Simulation summary

Calculations on K$_{3}$Na$_{3}$FeCl$_{8}$ in C2/m with r2SCAN+U+rVV10 yield an effective electron mass at 6° to the c direction of 17 mₑ, an electron effective mass along [010] of 32 mₑ and a m$_{e}$* (6° from a*) of 44 mₑ.
With r2SCAN meta-GGA, we obtain for SrLa$_{2}$F$_{8}$ in Cm a La quadrupolar coupling constant C$_{Q}$ (absolute value) of 66.7 MHz and a maximum lanthanum nuclear quadrupole resonance (NQR) frequency of 14.2 MHz.
Calculations on FePdAu$_{2}$ in P4/mmm with r2SCAN meta-GGA yield an imaginary dielectric function ε$_{2}$ (interband only) at 3 eV of 12 and an imaginary dielectric function ε$_{2}$ (interband only) at 5 eV of 5.6.
With r2SCAN+rVV10, we obtain for (NH4)2NbOF5 in C2/c an average net Bader charge per N atom of -1.17 e, an average net Bader charge per H atom of 0.51 e, an average net Bader charge per Nb atom of 2.99 e, an average net Bader charge per O atom of -1.04 e and an average net Bader charge per F atom of -0.74 e.
With r2SCAN+rVV10, we obtain for Rb$_{6}$Ba$_{4}$Cu$_{12}$Se$_{13}$ in Im$\bar{3}$ a heat of formation of -1.00 eV per atom.
Calculations on Sm$_{2}$AlGe$_{3}$ in Pnma with r2SCAN meta-GGA yield a n(Sm 5d) per atom summed over filled states of 2.2, a mean energy of the filled samarium 5d states measured from the Fermi level of -2.70 eV, a n(Al 3p) per atom summed over filled states of 1.9, a mean energy of the filled aluminum 3p states measured from the Fermi level of -4.63 eV, a n(Ge 4s) per atom summed over filled states of 1.3 and a mean energy of the filled germanium 4s states measured from the Fermi level of -8.90 eV.
Calculations on Nb2MnAl3 in P63/mmc with r2SCAN meta-GGA yield a volume of 15.5 Å³ per atom.
With r2SCAN+rVV10, we obtain for Cs2FeTe2 in Ibam a heat of formation of -0.86 eV per atom.
With r2SCAN meta-GGA, we obtain for TbNiGa in Pnma a n(Tb 5d) per atom summed over filled states of 2.2, a mean energy of the filled terbium 5d states measured from the Fermi level of -2.44 eV, a n(Ni 3d) per atom summed over filled states of 8.8, a mean energy of the filled nickel 3d states measured from the Fermi level of -1.87 eV, a n(Ga 4s) per atom summed over filled states of 1.2 and a mean energy of the filled gallium 4s states measured from the Fermi level of -6.68 eV.
With r2SCAN meta-GGA, we obtain for SrPdAuAl2 in P4/nmm an electronic density of states at the Fermi level N(E$_{F}$) of 0.52 per eV per atom.
With r2SCAN meta-GGA, we obtain for CuGe$_{13}$Si$_{17}$P in Pm a heat of formation of 0.04 eV per atom.
Calculations on C$_{6}$H$_{8}$BaO$_{10}$S$_{2}$ in P$\bar{1}$ with r2SCAN+rVV10 yield a 45 component of the elastic stiffness tensor in Voigt notation of 3.9 GPa, a 46 component of the elastic stiffness tensor in Voigt notation of 1.5 GPa and a 56 component of the elastic stiffness tensor in Voigt notation of 3.4 GPa.
With r2SCAN+rVV10, we obtain for C$_{8}$H$_{12}$N$_{2}$NiO$_{4}$S$_{2}$ in P2$_{1}$ a mean N Bader volume of 9.8 Å^3, a mean H Bader volume of 6.0 Å^3, a mean Ni Bader volume of 9.0 Å^3, a mean C Bader volume of 7.2 Å^3, a mean O Bader volume of 16.0 Å^3 and a mean S Bader volume of 26.4 Å^3.
Calculations on Co2SbTe2 in P63/mmc with r2SCAN+rVV10 yield a free-carrier plasma frequency of 3.95 eV, a root-mean-square Fermi velocity of 4.93 ×10⁵ m/s, a ρ·λ of 15.9 ×10⁻¹⁶ Ω m², a minimum unscreened plasma frequency of 2.35 eV, a largest principal value of ω$_{p}$ of 4.55 eV and a ρλ product along the best axis of 12.1 ×10⁻¹⁶ Ω m².
Calculations on CsCaInSe$_{3}$ in Cmcm with r2SCAN+rVV10 yield a principal EFG component V$_{zz}$ at the Cs site of 3.90 ×10²¹ V/m², an EFG asymmetry parameter η at the Cs site of 0.23, a Cs quadrupolar coupling constant C$_{Q}$ (absolute value) of 0.323 MHz, a maximum cesium nuclear quadrupole resonance (NQR) frequency of 0.069 MHz, a principal EFG component V$_{zz}$ at the Ca site of 1.51 ×10²¹ V/m² and an EFG asymmetry parameter η at the Ca site of 0.10.
Calculations on CuCd(AsO$_{4}$)(OH) in Pnma with r2SCAN+U yield a principal EFG component V$_{zz}$ at the H site of 3.03 ×10²¹ V/m², an EFG asymmetry parameter η at the H site of 0.02, a H quadrupolar coupling constant C$_{Q}$ (absolute value) of 0.209 MHz, a maximum hydrogen nuclear quadrupole resonance (NQR) frequency of 0.158 MHz, a principal EFG component V$_{zz}$ at the As site of 5.52 ×10²¹ V/m² and an EFG asymmetry parameter η at the As site of 0.09.
Experimentally, Ga (Cmce) has a bulk modulus of 57 GPa (298 K). Calculations on Ga in Cmce with r2SCAN meta-GGA yield a compression modulus of 64 GPa.
Calculations on Pb$_{2}$PdO$_{6}$ in Pnnm with r2SCAN meta-GGA yield a conduction-band effective mass along c of 0.32 mₑ, an effective mass of electrons along the crystallographic a axis of 0.33 mₑ and an electron effective mass along [010] of 0.55 mₑ.
With r2SCAN+rVV10, we obtain for AuCH$_{5}$SBr$_{3}$ in P1 a heat of formation of -0.23 eV per atom.
With r2SCAN meta-GGA, we obtain for MnFeP2 in Pmc21 a volume of 11.8 Å³ per atom.
With r2SCAN meta-GGA, we obtain for Y$_{2}$CuGe$_{4}$O$_{12}$ in P$\bar{1}$ a Pugh ratio (K/G) of 2.35, a longitudinal sound velocity of 5.77 km s⁻¹, a speed of sound (transverse waves) of 3.01 km s⁻¹, an average sound velocity of 3.36 km s⁻¹, a Debye temperature (Θ$_{D}$) of 423 K and a lower limit of lattice thermal conductivity of 1.2 W m-1 K-1.
With r2SCAN+rVV10, we obtain for Cs2TcI5Br in I4mm an in-plane electron effective mass m*$_{ab}$ of 2.4 mₑ and a conduction-band effective mass along c of 1.3 mₑ.
Calculations on thortveitite-type In2Ge2O7 in C2/m with r2SCAN meta-GGA yield a principal EFG component V$_{zz}$ at the In site of 6.06 ×10²¹ V/m², an EFG asymmetry parameter η at the In site of 0.70, an In quadrupolar coupling constant C$_{Q}$ (absolute value) of 113 MHz, a maximum indium nuclear quadrupole resonance (NQR) frequency of 18.1 MHz, a principal EFG component V$_{zz}$ at the Ge site of 5.43 ×10²¹ V/m² and an EFG asymmetry parameter η at the Ge site of 0.26.
Calculations on YCo$_{2}$Ni in R$\bar{3}$m with r2SCAN with spin–orbit coupling yield a m$_{L}$(Co) with spins along the c direction of 0.077 Bohr magnetons and a μ$_{orb}$ of Co (spins ∥ a) of 0.063 Bohr magnetons.
With r2SCAN+rVV10, we obtain for Ba$_{3}$AuBi$_{3}$ in Imm2 a heat of formation of -0.91 eV per atom.
Calculations on LaOs$_{2}$B$_{2}$ in Fddd with r2SCAN meta-GGA yield a calculated SOC-corrected band gap of 0.00 eV.
With r2SCAN meta-GGA, we obtain for NbPd$_{5}$ in Cmmm a compression modulus of 196 GPa.
Calculations on Li$_{2}$MnCl$_{6}$ in P2$_{1}$/c with r2SCAN+U yield a Mn quadrupolar coupling constant C$_{Q}$ (absolute value) of 16.1 MHz and a maximum manganese nuclear quadrupole resonance (NQR) frequency of 4.58 MHz.
With r2SCAN meta-GGA, we obtain for BaCaF$_{5}$ in Pmmm an electronic density of states at the Fermi level N(E$_{F}$) of 0.57 per eV per atom.
Calculations on Zr$_{2}$NbGa in P4/mmm with r2SCAN meta-GGA yield a reflectance at 450 nm of 56 %, a reflectance at 550 nm of 57 %, a reflectance at 633 nm of 58 % and a reflectance at 650 nm of 58 %.
With r2SCAN meta-GGA, we obtain for NaRaScSi$_{2}$O$_{7}$ in P2$_{1}$/m a n(Sc 3d) per atom summed over filled states of 1.2, a centre of gravity of the occupied Sc 3d states with respect to the top of the valence band of -2.76 eV, a n(Si 3p) per atom summed over filled states of 0.9, a centre of gravity of the occupied Si 3p states with respect to the top of the valence band of -3.83 eV, a n(O 2p) per atom summed over filled states of 5.2 and a centre of gravity of the occupied O 2p states with respect to the top of the valence band of -2.18 eV.
Calculations on Y$_{3}$InAl in Cmcm with r2SCAN meta-GGA yield a heat of formation of -0.40 eV per atom.